Pb2ZrSnO6 in P4/mmm by DFT (PBE) → CBM effective mass 0.30 m_e